First-principles data

[r2SCAN] orthorhombic MnGe2O6 (Pnnm, No. 58), (210) surface plane (remark: may be polar): surface energy = 1.34 J/m²
[PBEsol] tetragonal Sr3Ca2ZrIr (P4/nmm, No. 129): shear modulus = 10 GPa, Young's modulus = 25 GPa
[r2SCAN] hexagonal Mo2Ga2C (P6_3/mmc, No. 194): resistivity at 300 K of a square wire 8 nm wide in r2SCAN, with any correction for spin-orbit coupling = 29.2 μΩ cm, Drude lifetime of the electrons at 300 K in r2SCAN, with any correction for spin-orbit coupling = 14.0 fs, phonon-limited resistivity at 77 K by Ziman's formula in r2SCAN, with any correction for spin-orbit coupling = 3.46 μΩ cm, plasma energy in r2SCAN, with any correction for spin-orbit coupling = 3.56 eV, rise of the phonon-limited resistivity with temperature at 300 K in r2SCAN, with any correction for spin-orbit coupling = 0.407 % per K, ratio of the highest to the lowest resistivity by direction in r2SCAN, with any correction for spin-orbit coupling = 9.09
[r2SCAN] rhombohedral MgZr2 (R-3m, No. 166): phonon-limited resistivity at 300 K along the best direction = 42.21 μΩ cm
[r2SCAN] In3W5O15 (P4/mbm): density = 8.35 g/cm³, energy above competing phases = 70 meV/atom, cohesive energy = 5.88 eV/atom, states at Fermi level = 0.24 per eV per atom
[HSE06, on the structure from r2SCAN+rVV10, of the electrons alone, at long wavelengths] trigonal SbAsTe2Se (P3m1, No. 156): birefringence in HSE06 = 1.859, refractive index in HSE06 = 5.126
[r2SCAN] tetragonal Ba2AgSc2Ge2VO12 (I4_1/acd, No. 142): net moment = 0.00 μB per atom
[r2SCAN] hexagonal ZnAl4ON4 (P6_3mc, No. 186): bulk modulus = 199 GPa
[r2SCAN] monoclinic Ir4Si5 (P2_1/m, No. 11): calculated band gap = 0.00 eV
[r2SCAN] YAlGe (P63/mmc), (10-12) surface: surface energy = 0.98 J/m²
[r2SCAN] hexagonal Sc2SbN (P6_3/mmc, No. 194): volume = 16.9 Å³ per atom
[r2SCAN] EuDy2Ta2WN6 (Cmcm): shear modulus = 162 GPa, Young's modulus = 402 GPa